First-principles data

According to r²SCAN, Ta<sub>4</sub>Cr (#166) (constrained to the V<sub>4</sub>Cr lattice) has a softest optical mode frequency at q = 0 (negative if unstable) of 175.1 cm-1.

According to r²SCAN, InTi<sub>5</sub> (#187) (at 10 GPa) has a softest optical mode frequency at q = 0 (negative if unstable) of 64.64 cm-1.